We ran r²SCAN+rVV10 on Sc4SbS2 in #63 and found that its compression modulus is 94 GPa.